Simulation summary

| Crystal | Space group | Method | Static dielectric constant | expt. |
|---|---|---|---|---|
| Ca4SrO5 | C2/m, #12 | r2SCAN0 | 13.7 | - |
| Bi2DyO4Cl | P4/mmm, #123 | r2SCANh | 23.5 | - |
| Li2ThTe3 | C2/m | r2SCANh | 22.2 | - |
| Li4TaNb3O12 | R3 | HSE06 | 36.0 | - |
| rhombohedral GaLaO3 | R-3c, #167 | r2SCAN | 30.8 | GaLaO3 (orthorhombic, Pnma): static permittivity 25 (at 1 MHz) |
| NaMg3(HAsO4)2(AsO4) | C2/c | r2SCANh | 9.9 | - |
| WNiO4 | P2/c, #13 | r2SCAN+U, with HSE06's ε∞ | 14.6 | static permittivity 19.7 (298 K, eps33, at 5-500 kHz) |
| AsTeS2 | P1, #1 | r2SCAN+D4 | 7.3 | - |
| Ga7InO12 | P-1, #2 | r2SCANh | 10.5 | - |
| Ga2Na2GeS6 | Fdd2, #43 | r2SCAN | 8.4 | - |
| Zn2WO4 | C2/c | r2SCAN+U | 19.6 | - |
| MoBa3O6 | P2_1/c, #14 | r2SCAN+U | 33.2 | - |
| Zn2CdMg2Te5 | I-4m2, #119 | r2SCAN+rVV10 | 9.1 | - |
| VNiO3 | P-1, #2 | r2SCAN+U, with HSE06's ε∞ | 17.2 | - |
| Zn3CdS4 | Pmn2_1, #31 | r2SCANh | 8.4 | - |
| AlZn2CuTe4 | I-4, #82 | r2SCAN | 10.4 | - |